Simulation summary

## NbOBr3 (space group P-42_1m), neutral vacancy on the Br sublattice (1-fold site), periodic cell with 40 atoms
DSH results
calculated gap between filled and empty levels: 2.062 eV
net spin moment of the cell: 1 μB
largest spin moment on one atom: 0.341 μB

## In3Al2P2As3 (space group Imm2), neutral As-on-Al antisite (next to 4 As), 30-atom cell
GGA-PBEsol results
calculated gap between filled and empty levels: 0.166 eV

## RaIn2P2 (space group P6_3/mmc), neutral In self-interstitial, periodic cell with 30 atoms
GGA-PBEsol results
calculated gap between filled and empty levels: 0.000 eV

## CaWO4 (space group I4_1/amd), N atom occupying an O lattice site, substituted fraction x = 1/24
r²SCAN0 results
calculated gap between filled and empty levels: 3.448 eV
net spin moment of the cell: 1 μB

## BaV2O6 (space group C222), P atom occupying an O lattice site (site 1 of 5), substituted fraction x = 1/18
DD-RSH-CAM results
calculated gap between filled and empty levels: 2.747 eV
net spin moment of the cell: 1 μB
largest spin moment on one atom: 0.499 μB

## Pb4SnSe5 (space group R-3m), S substituting for Se (site 2 of 3), 5% S
HISS+SOC results
calculated gap between filled and empty levels: 0.074 eV

## Mg16PSe15 (space group Imm2)
revPBE0 results
calculated gap between filled and empty levels: 2.336 eV
largest spin moment on one atom: 0.498 μB

## WMoSTe3 (space group P3m1), Br atom occupying a S lattice site (next to 3 Mo), substituted fraction x = 1/6
r²SCAN+rVV10 results
remark: doubtful: the moment doesn't fit the electron count, so bands are partly filled on this k-mesh
calculated gap between filled and empty levels: 0.000 eV

## In4AlAs3Sb2 (space group P1)
GGA-PBEsol results
calculated gap between filled and empty levels: 0.000 eV

## WSe2 (space group P-6m2), Bi atom occupying a W lattice site (site 1 of 3), substituted fraction x = 1/12
GFN1-xTB (tight binding) results
remark: doubtful: it relaxed to a cell whose proportions differ from the given one's by over 8%
calculated gap between filled and empty levels: 0.000 eV

## Cr2S3Se (space group P3m1)
rev-vdW-DF2+U results
calculated gap between filled and empty levels: 0.197 eV

## Pb4SSe3 (space group Pmm2), In atom occupying a Pb lattice site (site 3 of 3), with 12.5% indium
rVV10 results
calculated gap between filled and empty levels: 0.000 eV

## α-PbO2 (space group Pbcn), Fe substituting for Pb, 1 in 8
TASK results
remark: doubtful: the moment doesn't fit the electron count, so bands are partly filled on this k-mesh
calculated gap between filled and empty levels: 0.000 eV

## monoclinic WO3 (space group P2_1/c), Al atom occupying a W lattice site (site 2 of 2), substituted fraction x = 1/8
DD-PBE0 results
calculated gap between filled and empty levels: 1.748 eV
net spin moment of the cell: 3 μB
largest spin moment on one atom: 0.843 μB

## Ge5Si7 (space group Pmm2), Co atom occupying a Si lattice site (site 3 of 7), substituted fraction x = 1/28
LDA results
remark: doubtful: the moment doesn't fit the electron count, so bands are partly filled on this k-mesh
calculated gap between filled and empty levels: 0.000 eV

## rutile SnO2 (space group P42/mnm), P substituting for O, 3.12% P
optB88-vdW results
calculated gap between filled and empty levels: 0.154 eV